cubic Y2O3 (Ia-3), N on O's site next to a vacancy of O, charge -1, atom: Y with 1 N at 2.23 Å and 4 O at 2.28 to 2.37 Å, 2.2 Å from the defect / r²SCAN ΔSCF (remark: such values missed their lab check, which had only other elements) / core-level Y 3d binding-energy shift (relative to the same site in the perfect crystal): -1.21 eV / core-level Y 3d binding-energy shift (relative to the mean over Y's sites in the perfect crystal): -1.13 eV / initial-state part of the Y 3d shift (relative to the same site in the perfect crystal): -0.63 eV / final-state (screening) part of the Y 3d shift (relative to the same site in the perfect crystal): -0.58 eV
HfZrO4 (Pc), Y on Hf's site next to a vacancy of O, polar orthorhombic phase, Hf and Zr in alternate (001) planes, charge +1, on the O site with 2 Hf at 2.04 to 2.13 Å and 1 Zr at 2.17 Å, atom: Y with 7 O at 2.18 to 2.89 Å, part of the defect / HSE06 ΔSCF on r²SCAN geometries (remark: such values missed their lab check, which had only other elements) / core-level Y 3d binding-energy shift (relative to Y on Hf's site at charge -1): 0.84 eV
a-Y2O3/a-SiO2 stack, Y atom (bonded to 6 O at 2.17 to 2.40 Å; 5.4 Å into the amorphous Y2O3 from the interface) in a stack / r²SCAN ΔSCF on HSE06 geometries (remark: atoms' shifts narrowly missed their lab check; one small model of the interface) / core-level Y 3d binding-energy shift (relative to the mean line inside the amorphous Y2O3): -0.35 eV